Calculated properties

Calculations on the reaction SiH2I2* → SiHI2* + H* on Ni/Si-terminated NiSi(111) precovered with 1.9 Me-amd per nm² (1.54 nm² cell, Me-amd: N,N'-dimethylacetamidinate) with optB88-vdW//rev-vdW-DF2 (remark: not checked against measurements; a pose with a barely broken bond is lower; an adsorbed state may be short-lived; it may split as it lands; the layer rearranges into a higher form than its reference, and a lower one may exist; the search may have missed a lower arrangement of the layer) yield a reaction energy (each species adsorbed separately) of -1.19 eV.